Simulation summary

Calculations on a neutral scandium vacancy (V_Sc) in thortveitite (scandium disilicate) [No. 12] (33-atom cell, from the pure elements) with GGA-PBEsol yield a formation enthalpy of 14.41 eV.

With r²SCAN, we obtain for a neutral gold vacancy (V_Au) in AuAgCu2 [No. 123] (32-atom cell, from the pure elements) a formation enthalpy of 1.50 eV.

With GGA-PBEsol, we obtain for Zr substituting for Hf (site 1 of 4) in TiHf4NbC6 [P3m1] (1 in 16) a substitutional energy of 0.19 eV.

With r²SCAN, we obtain for a (10-11)-oriented Ta3In2Se6 surface [No. 155] (5.0 Å film) (remark: doubtful) an electron work function of 4.37 eV.

Calculations on MgLaNO [No. 29] with r²SCAN yield a cell length a of 5.747 angstrom, a b lattice parameter of 8.116 angstrom and a c-axis length of 5.390 angstrom.

Calculations on Ta4CN [No. 12] with SG4 yield a density of states N(E) averaged over approximately E_F ± 0.4 eV of 0.366 states/eV per atom.

Calculations on a (100)-oriented MgCu2GeSe4 surface [No. 121] (8.6 Å film) with HISS yield a calculated energy band gap of 1.94 eV.

Calculations on HfTi4C5 [I4/m] with GGA-PBEsol yield a B_0 of 260 GPa.

With PET-OMAD-S (machine-learned potential), we obtain for zinc replacing copper (Zn_Cu) (site 1 of 2) in Cu3BiSe4 [No. 31] (1 in 12) a substitutional energy of -0.81 eV.

With GGA-PBEsol, we obtain for a (110)-oriented lead(IV) sulfide surface [No. 205] (9.7 Å film) a CBM depth below vacuum of 3.38 eV.

Calculations on Nb4Co6GaGe [No. 187] with GGA-PBEsol yield a cell volume per atom of 12.8 Å3/atom.

With GGA-PBEsol, we obtain for SrBiF5 [No. 15] a lowest zone-centre optic mode frequency (negative when imaginary) of -35.82 1/cm.